Calculated properties

Formula & Space group & Case & Theory & Remark & Surface formation energy [J m⁻²] & experiment \\
\hline
HfTaN$_2$ & P$\bar{6}$m2 & (11$\bar{2}$0)-oriented surface, 4.5 Å thick film & DFT (PBE) & doubtful: it includes the strain energy of another functional's geometry & 2.4 & - \\
hafnium(IV) oxide & Pca2$_1$ & (100)-oriented surface, 10.4 Å thick film & DFT (PBEsol) & - & 1.7 & - \\
TiPtSi$_2$ & Pmn2$_1$ & (010)-oriented surface, 5.5 Å thick film & DFT (PBEsol) & - & 1.8 & - \\
cinnabar mercury(II) telluride & - & (10$\bar{1}$0)-oriented surface, 14.9 Å thick film & SevenNet-l3i5 (machine-learned potential) & - & 0.1 & - \\
TiMoN$_2$ & P$\bar{3}$m1 & (10$\bar{1}$0)-oriented surface, 12.3 Å thick film & DFT (PBE) & doubtful: it includes the strain energy of another functional's geometry & 1.5 & - \\
ordered Ta$_{0.5}$Nb$_{0.5}$P & Imm2 & (010)-oriented surface, 6.7 Å thick film & DFT-LDA & doubtful: it includes the strain energy of another functional's geometry & 3.1 & - \\
ScCoSi & Pnma & (010)-oriented surface, 5.9 Å thick film & DFT (PBE) & doubtful: it includes the strain energy of another functional's geometry & 2.2 & - \\
ditantalum pentoxide & Cmmm & (010)-oriented surface, 19.7 Å thick film & optB88-vdW & doubtful: it includes the strain energy of another functional's geometry & 0.9 & - \\
Cu2InAlO4 & P-3m1 & (10-10) surface, 10.6 Å film & r²SCAN+rVV10 & doubtful: it includes the strain energy of another functional's geometry & 0.8 & - \\
CaHfIrZn & F-43m & (110) surface, 4.7 Å film & RPBE & doubtful: it includes the strain energy of another functional's geometry & 0.8 & - \\
hcp zinc metal & P6$_3$/mmc & (0001)-oriented surface, 11.6 Å thick film & revPBE & doubtful: it includes the strain energy of another functional's geometry & 0.1 & surface energy = 0.575 J/m² (hcp, single crystal, (0001) face, cleavage) \\
B1 holmium(III) nitride & - & (001)-oriented surface, 4.8 Å thick film & DFT (PBE) & doubtful: it includes the strain energy of another functional's geometry & 0.6 & - \\
InGaAlP$_3$ & Imm2 & (010)-oriented surface, 7.9 Å thick film & DFT (PBEsol) & - & 0.8 & - \\
HfTiVN$_3$ & P3m1 & (11$\bar{2}$0)-oriented surface, 4.6 Å thick film & r²SCAN+rVV10 & doubtful: it includes the strain energy of another functional's geometry & 3.1 & - \\
vacancy-ordered double perovskite rubidium hexabromostannate(IV) & - & (111)-oriented surface, 18.4 Å thick film & PET-OMat-S (machine-learned potential) & - & 0.0 & - \\
HfCoNiSi$_2$ & C2/m & (010)-oriented surface, 3.7 Å thick film & WC & doubtful: it includes the strain energy of another functional's geometry & 2.5 & - \\
BaSiN$_2$ & Cmce & (001)-oriented surface, 7.7 Å thick film & PET-MAD-S 1.6 (machine-learned potential) & - & 1.5 & - \\
1T-platinum ditelluride & - & (11$\bar{2}$0)-oriented surface, 6.1 Å thick film & DFT (PBEsol) & doubtful: it includes the strain energy of another functional's geometry & 0.9 & - \\
InAl$_2$P$_3$ & Imm2 & (010)-oriented surface, 11.9 Å thick film & PET-OMAD-S+D3(BJ) (machine-learned potential) & - & 1.3 & - \\
Ti$_2$HfCN$_2$ & I4/mmm & (110)-oriented surface, 8.8 Å thick film & r2SCAN meta-GGA & doubtful: it includes the strain energy of another functional's geometry & 1.4 & - \\
CdZnSSe & R3m & (11-20) surface, 4.1 Å film & PET-OMAD-S+D3(BJ) (machine-learned potential) & - & 0.6 & - \\
Co$_3$Cu$_2$ & Immm & (001)-oriented surface, 6.3 Å thick film & vdW-DF-cx & doubtful: it includes the strain energy of another functional's geometry & 2.6 & - \\
HfVO$_4$ & P$\bar{4}$2$_1$m & (100)-oriented surface, 7.0 Å thick film & MACE-MPA-0 (machine-learned potential) & - & 0.8 & - \\
HfZr$_2$N$_3$ & I4/mmm & (001)-oriented surface, 6.9 Å thick film & MACE-MPA-0 (machine-learned potential) & - & 1.4 & - \\
aluminum orthoniobate & Cmmm & (010)-oriented surface, 9.7 Å thick film & DFT (PBE) & doubtful: it includes the strain energy of another functional's geometry & 0.4 & - \\
body-centered cubic molybdenum & - & (111)-oriented surface, 7.2 Å thick film & SCAN & doubtful: it includes the strain energy of another functional's geometry & 3.3 & Mo (bcc, Im-3m): mean surface energy = 2.2 J/m² \\
WMo$_2$ & Fmmm & (001)-oriented surface, 6.7 Å thick film & DFT (PBE) & - & 2.9 & - \\
cubic disilver oxide & - & (111)-oriented surface, 10.9 Å thick film & PBE+D3(BJ) & doubtful: it includes the strain energy of another functional's geometry & 0.7 & - \\
InGa$_2$SbAs$_2$ & P3m1 & (11$\bar{2}$0)-oriented surface, 6.4 Å thick film & DFT-LDA & doubtful: it includes the strain energy of another functional's geometry & 0.7 & - \\
LiBi & P4/mmm & (110) surface, 4.7 Å film & CHGNet 0.3.0 (machine-learned potential) & - & 0.1 & - \\
ordered CdS$_{0.6}$Se$_{0.4}$ & R3m & (11$\bar{2}$0)-oriented surface, 6.4 Å thick film & revPBE+D3 & doubtful: it includes the strain energy of another functional's geometry & 0.6 & - \\
ordered Ta$_{0.5}$Nb$_{0.5}$C & P$\bar{6}$m2 & (11$\bar{2}$0)-oriented surface, 3.7 Å thick film & RPBE & doubtful: it includes the strain energy of another functional's geometry & 1.9 & - \\